Simulation summary

In11Ba (I41/amd, no. 141) by r²SCAN -> average Bader volume of Ba 31.5 Å³, average Bader volume of In 28.3 Å³
Ba2CaS3 (Immm) by r²SCAN + SOC -> split-off energy Δ_so 0.13 eV, spin splitting of the valence band 0.00 meV, VB spin-splitting coefficient α 0.00 eV Å, CB spin splitting 0.00 meV, SOC-induced spin-splitting parameter α (conduction band) 0.00 eV Å